Calculated properties

Q: What does HSE06-D3//r2SCAN+rVV10 give for EtSH adsorbed on Ge(100)-(2×1), with one H on each dimer atom (coverage 0.78 per nm², intact) (remark: not checked against measurements)?
A: The adsorption energy, negative when adsorption is favourable is -0.40 eV.

Task: estimate the r2SCAN with semicore states result for an O atom (bonded to 3 In and 1 Zn at 2.10 to 2.29 Å) in amorphous InGaZnO4 of low density (5.53 g/cm³) (defect-free, quenched sample 5) (remark: such values missed their lab check; a learned potential made the glass).
Answer: C_Q (e²qQ/h) of ¹⁷O 2.25 MHz

Task: estimate the transition-state theory with Eckart tunneling on PBE0-D3(BJ)//ωB97X-D3(BJ) result for the gas-phase reaction NH3 + cyclo[OSiH2OSiH2OSiH2OSiH2] → NH2SiH2OSiH2OSiH2OSiH2OH (second reactant: a molecular model of a siloxane ring of four Si; surface modeled: silica) (remark: not checked against measurements).
Answer: log10 rate constant (cm3 molecule-1 s-1, 100 °C, high-P limit) -30.1, log10 rate constant (cm3 molecule-1 s-1, 200 °C, high-P limit) -26.6, log10 rate constant (cm3 molecule-1 s-1, 300 °C, high-P limit) -24.2 and log10 rate constant (cm3 molecule-1 s-1, 400 °C, high-P limit) -22.6

Task: estimate the ωB97M-V//ωB97X-D3(BJ) result for gaseous SiCl3(CH2CHCH3).
Answer: ground-state multiplicity 2

Q: What does rev-vdW-DF2//r2SCAN+rVV10 give for the reaction Si(nPr)Cl3 → SiC3H7* + Cl* + Cl* + Cl* (Si(nPr)Cl3 = trichloro(propyl)silane) on bare W(110) (1.13 nm² cell) (remark: r2SCAN+rVV10 missed its lab check on barriers; a higher saddle may lie on the way; an approximate top, which may be no true saddle)?
A: The barrier height measured from the adsorbed state is 0.25 eV and the TS energy relative to separated reactants is -0.57 eV.

Task: estimate the rev-vdW-DF2 result for RuCpEt(CO)2 adsorbed on Mo(110), with half a layer of O in threefold hollows (2×1) (coverage 0.89 per nm², intact).
Answer: shortest bond from adsorbate C to surface Mo 2.27 Å

Q: What does rev-vdW-DF2 give for CoSi$_2$(3 3 1) surface [Fm-3m] (outer planes as cut: Si/Co/Si/Si at depths of 0.0/0.3/0.6/1.2 Å) (remark: not checked against measurements)?
A: The work function Φ is 5.06 eV.
Measurements on CoSi2 (Fm-3m) find a work function of 4.4 eV (approximate mid-value of reported values).

Q: What does CCSD(T)//ωB97X-D3(BJ) give for the gas-phase dissociative ionization e⁻ + TiCp(NH2) → Ti(NH2)⁺ + Cp + 2 e⁻ (remark: not checked against measurements)?
A: The 0 K thermochemical limit for the reaction is 10.97 eV.

Q: What does r2SCAN + spin-orbit coupling give for YPd$_5$Al$_2$ [I4/mmm] (r2SCAN structure)?
A: The average Fermi velocity is 6.99 ×10⁵ m/s.

Task: estimate the CCSD(T)//ωB97X-D3(BJ) result for gaseous SeF6 (name: selenium hexafluoride) (remark: not checked against measurements).
Answer: first adiabatic ionization energy (cation fragmented but still loosely held together) 14.43 eV, vertical electron affinity 1.19 eV and vertical detachment energy of the anion 4.18 eV

Q: What does r2SCAN+rVV10 give for GeCl$_4$ over Ru(0001) partly covered by a (2×2) O adlayer of one-quarter monolayer in hcp threefold hollows (coverage 0.99 per nm², intact) (remark: not checked against measurements; at best metastable, as a reacted form is lower in r2SCAN+rVV10)?
A: The adsorption energy, negative when adsorption is favourable is -0.92 eV.

Task: estimate the HSE06 ΔSCF on r2SCAN+rVV10 geometries result for an O atom (bonded to Mo) of intact adsorbed MoO2Cl2 on dimerized Si(100) (2×1) with a monolayer of F, one on each dimer atom (coverage 0.85 per nm²) (remark: not checked against measurements; a bond of the surface opens; less sure, as electrons probably drifted into a level that the hole pulls down).
Answer: O 1s core-level shift (CLS) from the line of O bound to Mo in gas-phase MoO$_2$Cl$_2$ -1.31 eV

Task: estimate the scalar-relativistic CCSD(T) result for an isolated pair of neutral Al and Zn atoms (lowest electronic state found, head-on collision, by centre-of-mass energy) (remark: not checked against measurements).
Answer: minimum internuclear distance at a collision energy of 1 eV 2.019 Å, minimum internuclear distance at a collision energy of 3 eV 1.791 Å, minimum internuclear distance at a collision energy of 10 eV 1.478 Å, minimum internuclear distance at a collision energy of 30 eV 1.168 Å, minimum internuclear distance at a collision energy of 100 eV 0.891 Å and minimum internuclear distance at a collision energy of 300 eV 0.680 Å

Task: estimate the HSE06 (partly with r2SCAN force constants) + T-matrix and Boltzmann transport result for Ge at the In position in InP (charge +1, no free-carrier scattering, 1e20 defects/cm³) (remark: the same calculation in r2SCAN missed its lab check on dopants that give free carriers; the defect's scattering is probably a little low).
Answer: lattice thermal conductivity κ$_L$ at room temperature including only the force-constant perturbation of the defect 49.0 W m-1 K-1

Q: What does DFT-HSE06 give for a complex of a H interstitial defect and a missing N atom in GaN (net spin 1 μB at charge +1 and 0 μB at charge 0) (remark: one charge is never the lowest (negative U))?
A: The ΔQ (+1/0) is 3.24 amu^½ Å and the peak atomic displacement for the +1/0 charge-state pair is 0.45 Å.

Task: estimate the ωB97X-D3(BJ) result for gaseous BeS⁻ (doublet, anion of: beryllium monosulfide).
Answer: Be-S internuclear distance 1.813 Å

Task: estimate the optB86b-vdW result for an antiparallel bilayer of CdI2-type ZnCl2 on H-MoTe2 sliding from AbA BaC to AbA CbA stacking (sites lettered from the bottom, anions in capitals, strained to a common lattice) (remark: not checked against measurements; sensitive to the choice of valence shells).
Answer: interlayer binding energy (BE) for the stacking sequence AbA BaC 19.07 meV Å⁻², barrier height ΔE for sliding out of the AbA BaC registry 13.82 meV per unit cell, area-normalized sliding barrier from the AbA BaC state 1.283 meV Å⁻², sliding barrier (out of AbA CbA stacking) 7.22 meV per unit cell and peak interlayer shear stress on sliding from AbA BaC stacking 288 MPa

Q: What does r2SCAN+rVV10 give for one Ag atom on free-standing graphene with a single C vacancy, at 6% biaxial tension (where it lands)?
A: The Bader charge of Ag is 0.52 e, the Hirshfeld magnetic moment of Ag is 0.55 μB, the total spin moment M$_{tot}$ is 3 μB and the minimum Ag–C separation is 2.12 Å.

Task: estimate the RPBE//rev-vdW-DF2 result for Hacac/Cu(111) (Hacac: acetylacetone (enol)) (remark: the same calculation in rev-vdW-DF2 missed its lab check).
Answer: surface binding energy of the adsorbate, E$_b$ (negative if bound) 0.42 eV and ΔE$_f$ (vs. CH$_4$(g), H$_2$O(g), H$_2$(g)) 6.54 eV

Q: What does LC-ωPBE-D3(BJ)/SMD//B3LYP-D4 with no outer waters give for the aqueous half-reaction [RuO3(OH)(H2O)] + H⁺ + e⁻ ⇌ [RuO(OH)4] (remark: the same calculation in ωB97M-V/SMD missed its lab check; the method's mean absolute error on like measurements is 0.44 V)?
A: The E° vs SHE is 1.99 V.

Task: estimate the r2SCAN-D4//ωB97X-D3(BJ) result for the gas-phase dissociation ZrF4(py) → ZrF4 + pyridine (py: pyridine) (remark: not checked against measurements).
Answer: bond dissociation energy at 0 K 1.04 eV

Q: What does DFT-r2SCAN give for Ba-doped, O-deficient tetragonal Hf$_{0.5}$Zr$_{0.5}$O$_2$ (P42/nmc) with Ba on 3.12% of cation sites and compensating vacancies on 1.56% of O sites (clamped to the polar phase's (001) plane at -3% biaxial strain, in its own lowest orientation, one quasi-random Zr16Hf15BaO63 cell) (remark: not checked against measurements; the tetragonal cell is distorted, and is tetragonal only on average)?
A: The mean optical dielectric constant is 4.84.

Q: What does r2SCAN with HSE06 band edges give for a Mn interstitial defect in anatase TiO$_2$ [I4$_1$/amd] (remark: a lower state may be missing)?
A: The E$_{ZPL}$ (electron capture, initial charge +4) is 2.00 eV, the relaxation energy E$_{rel}$ (electron capture, initial charge +4) is 1.17 eV, the ⟨ħω⟩ (e⁻ capture, initial q = +4) is 66 meV, the lower bound on the HR factor for electron capture at charge +4 is 17.7, the classical barrier for electron capture by multiphonon emission at a center of charge +4 is 0.15 eV and the spectral width of the emission at room temperature (e⁻ capture, initial q = +4) is 0.71 eV.

Q: What does DFT-r2SCAN give for one N atom replacing one O atom in amorphous In-Ga-Zn oxide (In:Ga:Zn atomic ratio 10:1:1) (at an O site originally bonded to In at 2.15 Å, In at 2.15 Å, In at 2.21 Å, In at 2.21 Å) (remark: a learned potential made the glass; not checked against measurements, and a related check on crystals missed; a single hole may be bound too weakly; one site in one model)?
A: The donor ionization energy (+1/0) is 0.99 eV, the E$_c$ − ε(0/-1) is 0.69 eV, the ε(+1/0) − E$_v$ is 0.04 eV and the acceptor ionization energy (0/-1) is 0.34 eV.

Task: estimate the DFT-HSE06 result for Zn at the C position in 4H-SiC [P6$_3$mc] (on the 2b site with 4 Si neighbours at a mean 1.88 Å) (remark: the host's gap may be too narrow).
Answer: ε(-1/-2) − E$_v$ 2.75 eV and E$_c$ − ε(-1/-2) 0.39 eV

Task: estimate the DFT-r2SCAN result for ZrO$_2$:Ga (12.5 cat%) in the monoclinic P21/c phase with compensating V_O on 3.12% of sites (stress-free, one quasi-random Zr28Ga4O62 cell) (remark: not checked against measurements; the polar phase is strongly distorted).
Answer: energy relative to the polar orthorhombic Pca2_1 phase -16.5 meV per formula unit

Q: What does r2SCAN on HSE06 geometries give for a missing O atom in HfO$_2$ [Pca2$_1$] (charge -1, spin 1/2, on the O site with 4 Hf at a mean 2.18 Å, about C1 symmetry) (remark: the electron may be partly the host's own)?
A: The N↑ − N↓ summed over all Hf atoms is 0.70 electrons and the N↑ − N↓ summed over all O atoms is 0.30 electrons.

Task: estimate the transition-state theory on rev-vdW-DF2//r2SCAN+rVV10 result for RuO4 adsorbed on a full inhibitor layer of 2,2,6,6-tetramethyl-3,5-heptanedione (enol) (bound by Hthd + OH* → C11H19O2* + H2O; 1.4 per nm²), less one molecule per cell, on amorphous SiO2 with 4.1 OH per nm² (1.45 nm² cell) (remark: not checked against measurements; one patch of a glass that a learned potential made; the slab has a lower form; with estimated vibrations).
Answer: Arrhenius activation energy of molecular desorption at 250 °C 0.27 eV, common logarithm of k$_{des}$ in s⁻¹ for the molecularly adsorbed species leaving intact at 150 °C 12.1 and common logarithm of k$_{des}$ in s⁻¹ for the molecularly adsorbed species leaving intact at 250 °C 12.8

Task: estimate the r2SCAN-D4//ωB97X-D3(BJ) result for the reaction of TaF$_5$ with HI to form TaF$_4$I and HF in the gas phase (remark: the same calculation in ωB97M-V missed its lab check on activation energies; the saddle lies below the separated products).
Answer: Δ‡H at 298 K (singlet PES, referenced to separated reactants) 24.3 kJ/mol

Task: estimate the r2SCAN+rVV10 result for wurtzite AlN with Ga on 4.17% of the cation sites and Y on 4.17% of the cation sites (stress-free, one quasi-random Al44Ga2Y2N48 cell).
Answer: ε$_⊥$(0) relative to c at fixed strain 8.19 and low-frequency dielectric constant for E ∥ c, clamped cell 9.66

Q: What does PBE0-D3(BJ) give for the gas-phase reaction Ta(N(CH3)2)5 → Ta(CH3NCH2)(N(CH3)2)3 + HN(CH3)2 (remark: the same calculation in ωB97M-V missed its lab check on main-group barriers)?
A: The enthalpy of activation at 298 K for a single step is 127.2 kJ/mol and the ΔS‡(298 K, 1 bar), single step is 16 J/(mol K).

Task: estimate the r2SCAN with HSE06 band edges result for Zn at the Ti position in tetragonal BaTiO$_3$ (remark: the perfect host is probably unstable at 0 K; a further charge may be stable).
Answer: maximum stable charge state 0.00 e and lowest charge state that is stable -2 e